DFT results

LaTl2 (Cmmm) was studied in DFT-r2SCAN, where its magnetic moment equals 0.00 μB/atom.
CeNi₂Al₅ (Immm) was studied in DFT-r2SCAN, where its magnetic moment equals 0.00 μB/atom.
MnFe₆Ge₆ (P6/mmm) was studied in DFT-PBE, where its magnetic moment equals 0.00 μB/atom.
Within DFT-r2SCAN, Hg2NiWO6 (Imm2) is found to have a magnetic moment of 0.00 μB/atom.
Within r2SCAN+rVV10, tetragonal copper manganese arsenide (P4/nmm) is found to have a magnetic moment of 0.00 μB/atom.
uranium trioxide (Cmmm) was studied in r2SCAN+rVV10, where its magnetic moment equals 0.00 μB/atom.
RbLuMg₃Se₅ (P3m1) was studied in r2SCAN+rVV10, where its magnetic moment equals 0.00 μB/atom.
HfVAs (Pnma) was studied in DFT-r2SCAN, where its magnetic moment equals 0.00 μB/atom.
Within HSE06+D3, BaSe2 (P63/mmc) is found to have a magnetic moment of 0.00 μB/atom.
Mn₂FeCl₆ (P3̄1m) was studied in r2SCAN+U (remark: the magnetic order is undecided), where its magnetic moment equals 1.56 μB/atom.
Y₃Cu₂Al₇ (R3̄m) was studied in DFT-r2SCAN, where its magnetic moment equals 0.00 μB/atom.
Sr₃Ni₂O₆ (R3̄c) was studied in r2SCAN+U (remark: the magnetic order is undecided), where its magnetic moment equals 0.00 μB/atom.